Simulation summary

Within r2SCAN, ZrO$_2$:V,N (P21/c monoclinic) with 12.5% cation-site V and 6.25% anion-site N (zero stress, one Zr$_{28}$V$_4$O$_{60}$N$_4$ special quasirandom structure (SQS)) (remark: not checked against measurements) is found to have a theoretical bandgap (counting any defect levels) of 2.40 eV.
the precursor complex in the gas-phase ligand metathesis of SiH(CH$_3$)$_3$ with BH$_3$ giving SiH$_2$(CH$_3$)$_2$ and BH$_2$CH$_3$ (singlet state) was studied in PW6B95-D3(BJ)//ωB97X-D3(BJ) (remark: not checked against measurements), where its enthalpy relative to the separated reactants at 298 K equals -69.0 kJ/mol.
Within r2SCAN, Cl at the Cu(111)/β-Si$_3$N$_4$(0001) coincidence interface (0.50 nm² of interface per solute atom, surface cell ratio 9:1, relative rotation 0°, residual Si$_3$N$_4$ strain -0.3% / -0.3%) (remark: not checked against measurements; an idealized interface, with no sites tried inside the Si3N4) is found to have a segregation energy at the most stable site, relative to a substitutional site in bulk Cu (negative = favorable segregation) of -1.59 eV.
Within r²SCAN-D4//ωB97X-D3(BJ), the gas-phase EI fragmentation CH$_2$FI + e⁻ → [CH$_2$I]⁺ + F + 2e⁻ is found to have a thermochemical onset at 0 K of 12.99 eV.
the gas-phase reaction MoCpMe(CO)3 → MoCp(CO)3 + Me was studied in CCSD(T)//PBE0-D3(BJ), where its ΔH$_{diss}$(298 K) of the bond equals 198.7 kJ/mol.
A Zn atom (bonded to 4 O; 3.41 Å from the defect) at an O vacancy holding one H (charge +1; as H on metal; the missing O was bonded to 1 In and 3 Zn; nearest metals Zn at 2.0 Å, In at 2.1 Å, Zn at 2.4 Å, Zn at 2.5 Å and Zn at 3.4 Å) in amorphous multicomponent oxide with In, Ga and Zn cations in a mole ratio of 3:1:2 was studied in LAK on r²SCAN geometries (remark: such values missed their lab check; a learned potential made the glass), where its electric quadrupole interaction constant C_Q(⁶⁷Zn) equals 26.6 MHz.
SiHF adsorbed on Mo(321) was studied in r²SCAN+rVV10//rev-vdW-DF2 (remark: the same calculation in rev-vdW-DF2 missed its lab check), where its E$_f$ [HF(g)/SiH$_4$(g)/H$_2$(g) reference] equals -3.57 eV.
Within scalar-relativistic Hartree-Fock, an isolated pair of neutral V and W atoms (lowest electronic state found, head-on collision, by centre-of-mass energy) (remark: not checked against measurements; lacks spin-orbit coupling, which matters here) is found to have a r$_{min}$(E = 3 eV) of 1.953 Å, a r$_{min}$(E = 10 eV) of 1.574 Å, a r$_{min}$(E = 30 eV) of 1.303 Å and a r$_{min}$(E = 100 eV) of 1.052 Å.
the splitting of adsorbed MoOBr into adsorbed MoO and one bromine adatom on the silicon-terminated (10$\bar{1}$1) plane of hexagonal MoSi$_2$ was studied in r²SCAN+rVV10//rev-vdW-DF2 (remark: the same calculation in rev-vdW-DF2 missed its lab check; the surface itself rearranges), where its activation energy (E$_a$) relative to the adsorbed reactant state equals 0.80 eV.
An O atom (bonded to 1 In, 1 Ga and 1 Zn; 3.57 Å from the defect) at interstitial H (charge -1; as a hydroxyl; nearest metals Ga at 2.3 Å, Zn at 2.5 Å, Zn at 2.5 Å, Zn at 2.5 Å and Ga at 2.6 Å) in amorphous multicomponent oxide with In, Ga and Zn cations in a mole ratio of 4:2:3 was studied in r2SCAN (remark: not checked against measurements; a learned potential made the glass; it may ionize in a larger cell; metals trap two of the electrons, and in HSE06 such forms are almost never as stable as charge +1; without the cell's charged background, about 0.2 eV higher per unit of positive charge; with the core hole its sign may differ), where its O 1s binding energy shift without final-state effects, relative to the O average in the defect-free film equals -0.56 eV and its initial-state chemical shift of the O 1s XPS binding energy from the same atom's defect-free value equals -0.09 eV.
scission of IrI₃* into IrI₂* and I* on the (011) face of IrSi terminated by Si (axes b < a < c) was studied in rev-vdW-DF2 (remark: this method missed its lab check), where its activation energy (E$_a$) relative to the adsorbed reactant state equals 0.37 eV.
Ag–PF$_3$ bond cleavage in gas-phase Ag(PF$_3$) was studied in B2GP-PLYP-D3(BJ)//ωB97X-D3(BJ) (remark: not checked against measurements), where its BDE(0 K) equals 0.10 eV.
Within r²SCAN-D4//PBE0-D3(BJ), gaseous TaBr2 (remark: a ground state's spin is unsure) is found to have a broken-symmetry (BS) doublet energy referenced to the quartet of 17.9 kJ/mol.
Within rev-vdW-DF2//r²SCAN+rVV10, the reaction SiH2(g) → SiH2* (addition to dangling bonds; the Si atom bridges the two sites) at neighbouring atoms of two dimers in one row (bare Si and bare Si) on bare Si(001)-2×1 surface (2.36 nm² surface cell) (remark: not checked against measurements; a structure isn't fully relaxed; one of the step's bonds has already formed) is found to have a precursor-state adsorption energy before reaction (negative = bound) of -3.29 eV.
gaseous Mn(MeCp) (name: (methylcyclopentadienyl)manganese) was studied in ωB97X-D3(BJ), where its zero point energy (ZPE) equals 3.033 eV.
Within HSE06 ΔSCF on r²SCAN geometries, a pair made of a vacancy on the phosphorus sublattice and a hydrogen interstitial in InP (charge +2, atom: P with 4 In at 2.51 to 2.60 Å, 4.2 Å from the defect) (remark: such values missed their lab check, which had only other elements; one k-point can split like atoms by about 0.3 eV) is found to have a P 2p binding energy shift with respect to the pristine bulk of 0.65 eV.
SiH$_3$CH$_3$ adsorbed on NiSi(111) exposing both Ni and Si atoms was studied in optB88-vdW//rev-vdW-DF2 (remark: the same calculation in rev-vdW-DF2 missed its lab check), where its ΔE$_{ads}$ (negative for stable adsorption) equals -0.42 eV and its E$_f$ [CH$_4$(g)/SiH$_4$(g)/H$_2$(g) reference] equals -0.17 eV.
Within ωB97X-D3(BJ), gaseous Te(vinyl)Cl⁻ (doublet, anion of: chloro(vinyl)tellurium) is found to have a stockholder (Hirshfeld) charge on Te of -0.17 e, a vinyl ligand charge (Hirshfeld) of -0.25 e, a stockholder (Hirshfeld) charge on Cl of -0.58 e, a Hirshfeld spin on Te of 0.71, a Hirshfeld spin population on the ethenyl ligand of 0.04 and a Hirshfeld spin on Cl of 0.24.
Within transition-state theory on rev-vdW-DF2//r²SCAN+rVV10, the reaction O-H* + Ti(NMe2)4 → O-Ti(NMe2)3* + HNMe2 (Ti(NMe2)4 = tetrakis(dimethylamido)titanium) on amorphous HfO$_2$ surface with an OH density of 6.7 nm⁻² (1.19 nm² periodic slab, gas held at 10 Pa) (remark: this method missed its lab check on sticking probabilities; includes a rearrangement of the surface; one patch of a glass that a learned potential made; other bonds change too) is found to have a log10(net TOF / s⁻¹) at 150 °C, without competing reactions of 4.2, a log10(net TOF / s⁻¹) at 250 °C, without competing reactions of 4.2, a log10(net TOF / s⁻¹) at 350 °C, without competing reactions of 3.9 and a log10(net TOF / s⁻¹) at 450 °C, without competing reactions of 2.9.
Within r2SCAN, an O atom (bonded to 3 In and 1 Zn; 3.62 Å from the defect) at interstitial H (charge -1; as H on metal; nearest metals Ga at 1.8 Å, Zn at 1.8 Å, Zn at 2.0 Å, Ga at 2.7 Å and In at 3.5 Å) in a-InGaZnO$_4$ model prepared by cooling at 270 K/ps (remark: such values missed their lab check; a learned potential made the glass; usually not the lowest form at this charge) is found to have a NQCC C_Q for ¹⁷O of 2.01 MHz and an electric field gradient asymmetry parameter of 0.65.
the polar Pca2₁ phase of HfO$_2$ with 3.12 cat.% Sn (zero external stress, one Hf$_{31}$SnO$_{64}$ SQS supercell, one domain, index 1 for the long axis and 3 for the polar axis, pointing along P relative to fluorite) was studied in HSE06 (remark: not checked against measurements), where its stress-form piezoelectric constant (e33) equals -1.50 C/m2, its stress-form piezoelectric constant (e31) equals -2.24 C/m2, its stress-form piezoelectric constant (e32) equals -1.54 C/m2, its stress-form piezoelectric constant (e15) equals -0.38 C/m2 and its stress-form piezoelectric constant (e24) equals 0.49 C/m2.
Within transition-state theory on rev-vdW-DF2//r²SCAN+rVV10 (no better than guessing on published processes), the initial uptake of HfCl4 after the inhibitor (dimethylamino)trimethylsilane (100 Pa; a full layer wherever it stays) on Si0.5Ge0.5(100)-(2×1), with one H on each dimer atom versus amorphous SiO2 with 4.1 OH per nm² (precursor partial pressure 10 Pa) (remark: this method missed its lab check on sticking probabilities; first steps on ideal surfaces, not a film's selectivity; one patch of a glass that a learned potential made; the limits are for a further step that takes 1 s or no time; the slab has a lower form; this approach missed its lab check on selectivity; uptake on SiO2 may be too high) is found to have a lower bound on log10 of the ratio of the uptake rate on H-terminated SiGe to that on SiO$_2$ at 150 °C of 1.3, a lower bound on log10 of the ratio of the uptake rate on H-terminated SiGe to that on SiO$_2$ at 250 °C of 1.4, an upper limit at 150 °C of the common logarithm of the rate of uptake on SiGe with H termination normalised to that on SiO$_2$ of 3.8 and an upper limit at 250 °C of the common logarithm of the rate of uptake on SiGe with H termination normalised to that on SiO$_2$ of 3.2.
Within r²SCAN with HSE06 band edges, Hf on Li's site in ferroelectric LiNbO3 [R3c] (in the growth that favours it most, with chemical potentials relative to the elements of -4.3 eV for Hf and -2.02 eV for Li) (remark: not checked against measurements) is found to have a formation energy (charge +3, Fermi level at VBM) of -10.93 eV and a formation energy for E$_F$ in the middle of the band gap of -3.39 eV.
interstitial O at the Σ5 (210)[001] symmetric tilt grain boundary in L12 Al3Sc (one solute atom per 1.12 nm²) was studied in r2SCAN (remark: not checked against measurements), where its solute-induced change in the work of separation per solute atom in the Rice-Wang model, solute staying where cleavage leaves it (negative = embrittling) equals 0.27 eV, its W$_{sep}$(segregated) − W$_{sep}$(clean), as-cleaved solute position equals 0.04 J/m^2 and its free-surface segregation energy of an interstitial solute in bulk Al$_3$Sc, solute at its post-cleavage position without relocation (negative if favourable) equals -0.45 eV.